{"compound": "Ta3Ge", "space_group": "I-4", "method": "r²SCAN", "density [g/cm³]": 14.79, "energy above competing phases [meV/atom]": 19, "cohesive energy [eV/atom]": 7.25, "states at Fermi level [per eV per atom]": 0.61, "measured": "density 14.83 g/cm³ (Fe3P type, X-ray density, X-ray powder diffraction)"}
{"compound": "hexagonal Ga₂CuAgO₄", "space_group": "#187", "method": "r²SCAN", "magnetic moment [μB per atom]": 0.00}
{"compound": "cubic PbNiZr", "space_group": "#216", "method": "the RPA on a second structure type (on r2SCAN's orbitals)", "relative energy of the ZrBeSi-type form by the RPA [meV per atom]": 199, "absolute RPA energy difference from the ZrBeSi-type form [meV per atom]": 199}
{"compound": "Na8Al6Si6O25", "space_group": "R3", "method": "HSE", "volume [Å³ per atom]": 15.5}
{"compound": "trigonal CrTlTe₂", "space_group": "#164", "method": "r²SCAN", "formation energy [eV per atom]": -0.45}
{"compound": "RuOs", "space_group": "P-6m2", "system": "(0001) surface", "method": "r²SCAN", "surface energy [J/m²]": 3.01}
{"compound": "HfCuSi", "space_group": "Pnma", "system": "(013) surface", "method": "r²SCAN", "work function [eV]": 4.20}
{"compound": "cubic AlCo₂Sc", "space_group": "#225", "method": "r²SCAN", "density [g/cm³]": 5.99, "energy above competing phases [meV/atom]": 4, "cohesive energy [eV/atom]": 4.69, "states at Fermi level [per eV per atom]": 0.30}